{"formula": "ZnMn2WN4", "sg": "I-42m", "case": "temperature: 300", "xc": "Boltzmann equation in the hybrid HSE06", "average phonon linewidth-to-frequency ratio at 300 K from the Boltzmann transport equation with HSE06 [%]": 0.71, "wave-like tunneling fraction of κL at 300 K from the Boltzmann transport equation with HSE06 [%]": 0.45}
{"formula": "CsSc2TaO6", "sg": "R-3", "xc": "r²SCAN", "bulk modulus [GPa]": 58}